At the DFT (r2SCAN) level, GdHf$_{6}$TaO$_{16}$ (P1) shows a bulk modulus of 147 GPa.
At the r2SCAN+U level, CuTiO3 (P-1) shows a bulk modulus of 143 GPa.
At the DFT (r2SCAN) level, AuScO$_{2}$ (P6$_{3}$/mmc) shows a formation energy of -2.4 eV per atom.
At the DFT (r2SCAN) level, Ti$_{2}$NS$_{2}$ (R-3m) shows a volume of 15 Å³ per atom.
At the DFT (r2SCAN) level, VW$_{8}$O$_{25}$ (P2$_{1}$/m) shows a formation energy of -2.3 eV per atom.
At the DFT (r2SCAN) level, the Zr$_{3}$Hg$_{2}$N$_{2}$(0001) surface (R-3m) shows a surface energy of 0.8 J/m².
According to DFT (r2SCAN), Sr$_{4}$H$_{2}$O$_{3}$ (R-3m) has a calculated band gap of 2.6 eV.
At the r2SCAN+rVV10 level, In$_{5}$Te (P-3m1) shows a net magnetic moment of 0.0 μB per atom.
At the DFT (r2SCAN) level, CsYSc$_{4}$Zr$_{2}$N$_{8}$ (R-3m) shows a density of 5.41 g/cm³, an energy above competing phases of 51 meV/atom and a cohesive energy of 6.25 eV/atom.
At the hybrid DFT (HSE06) level, Cs$_{2}$MgSiS$_{4}$ (C2/c) shows a volume of 30 Å³ per atom.
At the hybrid DFT (HSE06) level, TlLa15BiIn15O48 (P1) shows a volume of 14 Å³ per atom.
According to r2SCAN+rVV10, the (001) surface of SrAg2GeS4 (I222) has a surface energy of 0.5 J/m².
According to DFT (r2SCAN), Li$_{8}$TlPb$_{2}$BiO$_{12}$ (C2) has a net magnetic moment of 0.0 μB per atom.
According to r2SCAN+rVV10, the (001) surface of GdBi7MnGe7Te20 (Cm) has a surface energy of 0.1 J/m².
At the DFT (r2SCAN) level, Sc3Mg2B4 (P-3m1) shows a bulk modulus of 97 GPa.
At the DFT (r2SCAN) level, BeZn$_{2}$ (P4/mmm) shows a formation energy of 0.1 eV per atom.